Task: estimate the PBEsol ΔSCF on r2SCAN+rVV10 geometries result for an N atom (in NH; bonded to H, and to F and 2 Al of the surface) of reacted NH (turned into FHN (with F from the slab, on Al)) on α-Al$_2$O$_3$ with a fluorinated (0001) facet carrying bridging fluorine at an areal density of 15.3 nm⁻² (coverage 0.73 per nm²) (remark: not checked against measurements; other products may be lower).
Answer: XPS chemical shift of N 1s vs. N bonded to 3 H in NH$_3$(g) 1.30 eV